First-principles data

the Hf-Ni-Ir-Al compound HfNiIrAl in F-43m was studied in r2SCAN, where its states at the Fermi level per eV per atom of its element (Hf 5d) equals 0.050, its states at the Fermi level per eV per atom of its element (Ni 3d) equals 0.069, its states at the Fermi level per eV per atom of its element (Ir 5d) equals 0.030 and its states at the Fermi level per eV per atom of its element (Al 3p) equals 0.016.
Within r2SCAN+rVV10, Ag3Au2Br8 (silver gold bromide) in P-1 is found to have a volume of 26.7 Å³ per atom.